Computed values

3C-GaP, gallium-site vacancy (VGa), in its lowest form at each charge by DD-r2SCAN (remark: not checked against measurements) → (-/2-) charge transition level above the VBM 0.88 eV, pressure derivative of the (-1/-2) level position above the valence-band maximum -11 meV/GPa, pressure coefficient of EC − ε(-1/-2) -6 meV/GPa
Fe on Pt's site in free-standing monolayer 1T-PtSe2 by HSE (remark: such values missed their lab check) → (+/0) charge transition level above the VBM -0.13 eV, (+/0) charge transition level below the CBM 2.11 eV, defect level ε(+1/0) with respect to the vacuum level -6.26 eV, (0/-) charge transition level above the VBM 1.02 eV, (0/-) charge transition level below the CBM 0.96 eV, defect level ε(0/-1) with respect to the vacuum level -5.12 eV
Cu_Hf defect in a free-standing 1T-HfS2 monolayer by dielectric-dependent range-separated hybrid r2SCAN (remark: the defect holds the carrier little better than the perfect sheet does; an unsure charge correction; such values missed their lab check) → (2+/+) charge transition level above the VBM 0.04 eV, (2+/+) charge transition level below the CBM 3.02 eV, defect level ε(+2/+1) with respect to the vacuum level -7.46 eV
Nb_W in free-standing monolayer 2H-WSe2 by dielectric-dependent range-separated hybrid r2SCAN (remark: depends on the cell's size; such values missed their lab check) → (0/-) charge transition level above the VBM 0.81 eV, (0/-) charge transition level below the CBM 1.77 eV, defect level ε(0/-1) with respect to the vacuum level -4.96 eV